DFT results

Bi3 Sb1 Se1 Te5 (Cm) by PBE+D3 (remark: doubtful: it includes the strain energy of another functional's geometry) → formation energy per atom -0.2 eV/atom
Pd4 Pt2 Si3 (Amm2), Sb dopant on a Si site (next to 5 Pd and 4 Pt), with 16.7% antimony by RPBE → DOS within ~0.4 eV of EF 0.211 states/eV per atom